{"compound": "Au1 B1 Rh3", "space_group": "R-3m", "method": "r2SCAN", "minimum Rh–B interatomic distance [Å]": 2.10, "minimum Rh–Au interatomic distance [Å]": 2.76}